the gas-phase reaction [CuBr]2 → 2 CuBr | a collision-limit estimate on PBE0-D3(BJ) (remark: not checked against measurements) | upper limit of log10 k∞ (k∞ in s⁻¹) at 200 °C: -7.1 | upper limit of log10 k∞ (k∞ in s⁻¹) at 300 °C: -3.0 | upper limit of log10 k∞ (k∞ in s⁻¹) at 400 °C: -0.1
gas-phase reaction Hf(NMe2)2(OiPr)2 → Hf(NMe2)(OiPr)2 + NMe2 | a collision-limit estimate on ωB97M-V//PBE0-D3(BJ) (remark: not checked against measurements) | upper limit of log10 k∞ (k∞ in s⁻¹) at 200 °C: -22.5 | upper limit of log10 k∞ (k∞ in s⁻¹) at 300 °C: -15.2 | upper limit of log10 k∞ (k∞ in s⁻¹) at 400 °C: -10.0
gas-phase reaction [ZnH(NEtMe)]2 → 2 ZnH(NEtMe) | a collision-limit estimate on PBE0-D3(BJ) (remark: not checked against measurements) | upper limit of log10 k∞ (k∞ in s⁻¹) at 200 °C: 4.8 | upper limit of log10 k∞ (k∞ in s⁻¹) at 300 °C: 7.4 | upper limit of log10 k∞ (k∞ in s⁻¹) at 400 °C: 9.2
gas-phase reaction [La(OH)3]2 → 2 La(OH)3 | a collision-limit estimate on ωB97M-V//PBE0-D3(BJ) (remark: not checked against measurements) | upper limit of log10 k∞ (k∞ in s⁻¹) at 200 °C: -5.4 | upper limit of log10 k∞ (k∞ in s⁻¹) at 300 °C: -1.1 | upper limit of log10 k∞ (k∞ in s⁻¹) at 400 °C: 1.8